With transition-state theory on r2SCAN+rVV10 (no better than guessing on published processes), we obtain for the initial uptake of bis(tert-butylimido)bis(dimethylamido)molybdenum after the inhibitor bis(dimethylamino)dimethylsilane (100 Pa; a layer with a one-molecule gap in each cell wherever it stays) on bare W(110) versus amorphous Si3N4 with 4.3 NH2 and 4.3 NH per nm² (precursor at 10 Pa) (remark: this method missed its lab check on sticking probabilities; first steps on ideal surfaces, not a film's selectivity; one patch of a glass that a learned potential made; the slab has a lower form; this approach missed its lab check on selectivity; uptake on W(110) may be too high) a lg of the substrate-to-substrate uptake rate ratio, W(110) divided by Si3N4, T = 150 °C of 4.6, a lg of the substrate-to-substrate uptake rate ratio, W(110) divided by Si3N4, T = 250 °C of 5.5 and a lg of the substrate-to-substrate uptake rate ratio, W(110) divided by Si3N4, T = 350 °C of 6.0.